DFT results

- Ba₃GaZn₃ in P1̄, K dopant on a Ba site (K_Ba) (7-fold site), 1/12 substitution: r2SCAN D(E) averaged from about 0.4 eV below to about 0.4 eV above EF 0.751 states/eV per atom
- SrIr5Zn7 in C2, neutral Ir vacancy (next to 4 Ir and 6 Zn), 26-atom cell: HSE06 D(E) averaged from about 0.4 eV below to about 0.4 eV above EF 0.353 states/eV per atom